First-principles data

compound  system  method  remark  result
Mg-Ta co-doped wurtzite GaN with 25% Mg and 12.5% Ta on the cation sites  stress-free, Ga30Mg12Ta6N48 SQS supercell, one configuration  r²SCAN+rVV10  the same calculation in HSE06 missed its lab check  computed bandgap energy (counting any defect levels) 1.95 eV
clean ruthenium (0001) surface  AlCl3 adsorbed, 1.01 nm² slab cell, gas phase at 10 Pa  transition-state theory on optB88-vdW//r²SCAN+rVV10  not checked against measurements  base-10 logarithm of the equilibrium fractional coverage of the intact adsorbate at 250 °C, without reactions 0.0
amorphous WO3 with an OH density of 4.1 nm⁻², as a model of native W oxide  reaction OH* + BuPO3H2 → O2P(OH)Bu* + H2O (BuPO3H2 = butylphosphonic acid), 1.46 nm² slab cell, gas phase at 10 Pa  transition-state theory on HSE06-D3(BJ)//r²SCAN+rVV10  r2SCAN+rVV10 missed its lab check on sticking probabilities; an upper limit; from a constrained structure, not a true saddle; one patch of a glass that a learned potential made; with estimated vibrations  activation energy of the reaction from the adsorbed state, from the local Arrhenius slope at 250 °C 1.01 eV; common logarithm of the forward reaction rate coefficient (per second, from the adsorbed state) at 250 °C 2.2; log10 of the reaction probability per surface collision at 250 °C -2.1
a-Si3N4 with an areal density of 4.3 per nm² for NH2 and 4.3 per nm² for NH  reaction N-H* + IMe → N* and (IMe·H)* (IMe = 1,3-dimethylimidazol-2-ylidene), 1.16 nm² slab cell, gas phase at 10 Pa  transition-state theory on ωB97M-V//r²SCAN+rVV10  r2SCAN+rVV10 missed its lab check on sticking probabilities; its edge-sharing tetrahedra may be unusually reactive; one patch of a glass that a learned potential made; the slab has a lower form  activation energy of the reaction from the adsorbed state, from the local Arrhenius slope at 250 °C 0.54 eV; common logarithm of the forward reaction rate coefficient (per second, from the adsorbed state) at 250 °C 6.0; common logarithm of the rate coefficient for the reverse process (per second) at 250 °C 12.0; log10 of the gross forward rate per site in s⁻¹ at 250 °C, not corrected for the reverse reaction 2.7
isolated neutral As–Nb atom pair  different orbitals for different spins, lowest state found  scalar-relativistic Hartree-Fock  unlike r2SCAN's  twice the total spin projection (2S_z) at 0.3 Å 0.00; twice the total spin projection (2S_z) at 1.2 Å 4; twice the total spin projection (2S_z) at 1.6 Å 4
single-layer MoS2  one impact of a neutral 25 eV Ar atom, incident along the normal, on a line that passes 1.44 Å from S at the top and 1.89 Å from S at the top, slab at 0 K  r²SCAN molecular dynamics  not checked against measurements; one trajectory, not a mean  number of ruptured substrate bonds in the final configuration 0.00
cleavage of the AlCl–F bond in gas-phase AlFCl  -  r²SCAN-D4//ωB97X-D3(BJ)  not checked against measurements  bond strength (BDE, 0 K) 4.91 eV
borosilicate glass with four B to 15 Si (modelled as Si30B8O72)  reaction B-O + H2O → B-OH + H-O of one molecule with one B-O bond, at one 1.36 Å bond picked as typical, with the attacked B bonded to 3 O, and the leaving O to 1 B and 1 Si at an angle of 125° to the bond  r²SCAN on r²SCAN+rVV10 geometries  the same calculation in r2SCAN+rVV10 missed its lab check on reaction energies; the glass is a bond-switching model  net reaction energy E_rxn (reference: molecule in vacuum and empty glass matrix, negative values favorable) 0.00 eV
the aqueous cleavage of the Si-Ge bond of SiH(GeH3)(SiH3)-GeH3 (a cluster model of SiGe) by HF2⁻  3 further explicit waters, etchant at 1 mol/L, associative path  ωB97M-V/SMD//B3LYP-D4  this method missed its lab check; the change with temperature is unreliable; ωB97M-V's barriers for Ge and SiGe are far above those from measured etch rates  Gibbs energy of activation at 80 °C taken as the largest increase from the reactants or any preceding minimum 104.5 kJ mol⁻¹; common logarithm of the transition-state theory (TST) rate per bond per second in 1 molar etchant at 80 °C -2.6
non-crystalline InGaZnO4  In atom (bonded to 5 O at 2.08 to 2.31 Å), sample 1, generated by quenching, no defect introduced  r²SCAN  such values missed their lab check, which had only other elements; a learned potential made the glass  indium-115 quadrupolar coupling C_Q -261 MHz; η_Q 0.56
gas-phase ion-pair formation e⁻ + WCl5(PMe3) → WCl5⁻ + PMe3⁺ + e⁻  -  r²SCAN-D4//ωB97X-D3(BJ)  not checked against measurements  thermochemical threshold at 0 K 5.91 eV
cleavage of the TaCl2(OH)–Cl bond in gas-phase TaCl3(OH)  -  CCSD(T)//ωB97X-D3(BJ)  not checked against measurements; a ground state's spin is unsure  bond strength (BDE, 0 K) 4.18 eV
perovskite SrTiO3 with 1 Ga_Ti and 1 Ta_Ti substitutions in 8 formula units  most stable configuration found, fully relaxed, R-3 symmetry, pseudocubic a ≤ b ≤ c  LDA  the same calculation in PBEsol on the r2SCAN+rVV10 structure missed its lab check  a-axis high-frequency permittivity ε_∞ 5.84; high-frequency relative permittivity ε_∞ in the b direction 5.84; optical permittivity ε_∞ along c 5.84
oxygen vacancy in amorphous In–Ga–O (In:Ga = 3:1)  independent structural model 2 with 180 atoms  r²SCAN  a learned potential made the glass; not checked against measurements  long-range migration enthalpy E_m from the ground-state site, q = +2 1.55 eV
O interstitial in amorphous In-Ga-O (In:Ga = 1:1)  site forming a peroxide in charge state 0, one O bonded to Ga (1.90 Å) and In (2.43 Å), the other to two In (2.12 and 2.14 Å), Fermi level at the CBM, relative to ½O2  r²SCAN  a learned potential made the glass; not checked against measurements, and a related check on crystals missed; one site in one model  E_form, charge state 0 0.94 eV; E_form, charge state -2 -0.30 eV
dissociative electron capture by gaseous TaClBr3 to give TaBr3 + Cl⁻  -  r²SCAN-D4//ωB97X-D3(BJ)  not checked against measurements; a ground state's spin is unsure  thermochemical threshold at 0 K 0.99 eV